Computed values

- AlSbO4 [P63mc]: MS2 (remark: doubtful: it includes the strain energy of another functional's geometry) ΔH_f -1.98 eV/atom
- monoclinic In2Al2As3Sb [C2]: PBE (remark: doubtful: it includes the strain energy of another functional's geometry) ΔH_f -0.30 eV/atom
- TiCoPtAl [Pmmm]: PBEsol ΔH_f -0.69 eV/atom
- hexagonal HfSiC2 [P63mc]: LDA (remark: doubtful: it includes the strain energy of another functional's geometry) ΔH_f -0.03 eV/atom
- trigonal TaNbSe2Te2 [P3m1]: r2SCAN+D3(BJ) ΔH_f -0.69 eV/atom
- monoclinic HfTiNb2N4 [P2/m]: RPBE (remark: doubtful: it includes the strain energy of another functional's geometry) ΔH_f -1.16 eV/atom
- tetragonal NiAgCu2 [P4/mmm]: PBEsol ΔH_f 0.14 eV/atom
- hexagonal WMoRu6 [P-6m2]: RPBE (remark: doubtful: it includes the strain energy of another functional's geometry) ΔH_f -0.06 eV/atom
- Sr2ZnMoO6 [Fm-3m]: revPBE (remark: doubtful: it includes the strain energy of another functional's geometry) ΔH_f -2.10 eV/atom
- trigonal PdPtTe2Se2 [P3m1], 1:1 superlattice: LDA (remark: doubtful: it includes the strain energy of another functional's geometry) ΔH_f -0.39 eV/atom
- tetragonal Pb2Sn2TeSSe2 [P4/mmm], 1:1 superlattice: r2SCAN ΔH_f -0.47 eV/atom
- orthorhombic BaSrCl4 [Pmmn], 2:2 superlattice: LDA (remark: doubtful: it includes the strain energy of another functional's geometry) ΔH_f -2.73 eV/atom